Computed values

[r²SCAN + SOC] CaNiGeH [P4/nmm], relaxed using the r2SCAN functional: ballistic conductance per area (across the (001) plane) = 0.0672 ×10¹⁵ S/m², ballistic conductance per area (across the (100) plane) = 0.609 ×10¹⁵ S/m², ballistic conductance per area (across the (110) plane) = 0.588 ×10¹⁵ S/m², ballistic conductance per area (across the (101) plane) = 0.553 ×10¹⁵ S/m², ballistic conductance per area (across the (111) plane) = 0.560 ×10¹⁵ S/m²
[r²SCAN on r²SCAN+rVV10 geometries] SiCO glass without hydrogen (carbon content 9 at.%, represented by Si42C10O64), reaction Si-O + H2O → Si-OH + H-O of one molecule with one Si-O bond, for one representative 1.63 Å Si–O bond, attacked Si coordinated by 3 O and 1 C, leaving O by 2 Si, Si–O–Si angle 139° (remark: barely checked against measurements; the glass is a bond-switching model; other bonds change too; probably about 0.2 eV too low, to judge by coupled cluster on molecules; the highest of 3 saddles): transition-state energy (relative to the free gas and the empty glass) = 2.18 eV
[rev-vdW-DF2] Zn(Me-amd) adsorbed on Ni(111), Me-amd: N,N'-dimethylacetamidinate (remark: some starts fell apart, so it may be short-lived): net Bader charge on the adsorbate = 0.10 e, work function change on adsorption (one adsorbate per 0.85 nm²) = -1.61 eV, highest harmonic wavenumber of the adsorbate = 3067 cm-1
[DFT (PBEsol)] perovskite-structured BaSnO3, 0% biaxially strained (110) film, C2/m structure, pseudo-cubic axes a ≤ b, single-domain fixed-strain response at 0 K (remark: not checked against measurements; its symmetry isn't settled; the gap is narrow, which makes responses unsure): mean static permittivity = 21.5, static permittivity normal to the film = 21.8, static permittivity along a = 21.4, static permittivity along b = 21.3, static permittivity along c = 21.6
[transition-state theory on ωB97M-V//r²SCAN+rVV10] amorphous HfO2 with 6.7 OH per nm², reaction O-H* + APTES → O-Si(OEt)2(C3H8N)* + EtOH (APTES = (3-aminopropyl)triethoxysilane), 1.19 nm² cell, gas at 10 Pa (remark: r2SCAN+rVV10 missed its lab check on sticking probabilities; one patch of a glass that a learned potential made; with estimated vibrations): log10 of the net rate per site in s⁻¹, ignoring competing reactions (150 °C) = -0.1, log10 of the net rate per site in s⁻¹, ignoring competing reactions (250 °C) = 2.1, log10 of the net rate per site in s⁻¹, ignoring competing reactions (350 °C) = 3.1, log10 of the net rate per site in s⁻¹, ignoring competing reactions (450 °C) = 2.1
[B2GP-PLYP-D3(BJ)//ωB97X-D3(BJ)] dissociative electron attachment to gas-phase IrF(CO)2 yielding F⁻ and Ir(CO)2 (remark: not checked against measurements): thermochemical threshold energy at 0 K = 1.38 eV
[CCSD(T)//ωB97X-D3(BJ)] the gas-phase dissociative ionization e⁻ + BMe2I → BMeI⁺ + CH3 + 2 e⁻ (remark: not checked against measurements): thermochemical threshold energy at 0 K = 10.91 eV
[PBE0-D3(BJ)//ωB97X-D3(BJ)] gas-phase dissociative electron attachment e⁻ + Ti(C5Me5) → Ti⁻ + C5Me5 (remark: not checked against measurements; a ground state's spin is unsure): thermochemical threshold energy at 0 K = 3.17 eV
[r²SCAN+rVV10] La/Nb co-doped tetragonal HfO2 (P42/nmc) with 6.25% La and 6.25% Nb on the cation sites, epitaxial constraint: polar phase (001), biaxial strain 0%, orientation of lowest energy for this phase, 1 SQS, Hf28La2Nb2O64 (remark: the tetragonal cell is distorted, and is tetragonal only on average): effective coordination number of La = 7.7, mean bond length of La = 2.411 Å, effective coordination number of Hf = 6.5, mean bond length of Hf = 2.130 Å, effective coordination number of Nb = 4.6, mean bond length of Nb = 1.933 Å
[HSE06 on r²SCAN geometries] a-In–Ga–Zn–O with cation ratio In:Ga:Zn = 2:3:1, Ga atom (bonded to 4 O; 2.98 Å from the defect) at interstitial H (charge -1; as H on metal; nearest metals In at 1.8 Å, Ga at 1.8 Å, Zn at 2.8 Å, Ga at 3.0 Å and In at 3.1 Å) (remark: such values missed their lab check; a learned potential made the glass; usually not the lowest form at this charge; the sign means little, as η is near 1): quadrupole coupling C_Q of ⁷¹Ga = -20.6 MHz
[r²SCAN ΔSCF on r²SCAN+rVV10 geometries] bare amorphous InGaZnO4, F atom (bonded to Zn and In of the surface) of reacted HF (split into F (on In and Zn) and H (on O)), coverage 0.86 per nm² (remark: its lab check passed, but had no case like this; one small patch, and a learned potential made the glass; other products may be lower): core-level F 1s binding energy (from the vacuum level of the adsorbate-free surface, calibrated to one measured line) = 690.76 eV
[rev-vdW-DF2] (101) Rh2Si surface [Pnma], outer planes as cut: Si/Si/Rh/Rh at depths of 0.0/1.0/1.3/1.5 Å, axes: 5.5 × 3.9 × 7.4 Å (remark: not checked against measurements): work function = 4.88 eV